Simulation summary

| Formula | Case | Method | Remark | ΔBE(O 1s) relative to the O mean in the defect-free film [eV] |
|---|---|---|---|---|
| amorphous InGaZnO4 (cooled at 270 K/ps) | O atom (neighbours Ga at 1.82 Å (which has 3 O), Ga at 1.82 Å (5 O), In at 2.54 Å (6 O); 2.67 Å from the defect) at an O vacancy holding one H (charge -1; as H on metal; the missing O was bonded to 1 In and 2 Ga; nearest metals Ga at 1.7 Å, Ga at 1.8 Å, In at 2.5 Å, Ga at 3.4 Å and Zn at 3.4 Å) | r2SCAN ΔSCF | not checked against measurements; a learned potential made the glass; metals trap two of the electrons, and in HSE06 such forms are almost never as stable as charge +1; includes a lasting rearrangement of the glass; without the cell's charged background, about 0.2 eV higher per unit of positive charge | -0.22 |